Computed values

formula & space group & system & theory & result & observed \\
\hline
ordered In$_{0.5}$Ga$_{0.5}$As & P3m1 & - & GGA-PBEsol & ρ 5.451 g/cm3; mean NN distance 2.517 Å; length of lattice vector a 4.143 Å; c-axis length 13.71 Å; average of the 4 shortest interatomic distances from the As site 2.550 Å & - \\
bcc Sn & Im-3m & - & TPSS & mean density of states in a window of roughly ±0.2 eV centred on E$_F$ 0.582 states/eV per atom; average v$_F$ 14.82 10⁵ m/s; energy difference ΔE with respect to the P63/mmc phase -67.90 meV atom⁻¹ & - \\
ordered Mg$_{0.375}$Zn$_{0.625}$O & Pm & applied [001]–[010] shear of +0.75% & PBE0@PBE & calculated smallest direct gap 4.013 eV & - \\
bismuth ruthenate pyrochlore & - & - & r²SCAN & length of lattice vector a 10.29 Å; ρ 8.913 g/cm3; mean NN distance 2.056 Å; d$_{min}$(Ru–first shell) 1.991 Å; longest Ru–neighbour distance in the first coordination sphere 1.991 Å & a = 10.29 Å (pyrochlore, powder, Bi- and O-deficient, refined occupancies Bi 0.934, O2 0.87, XRD Rietveld refinement) \\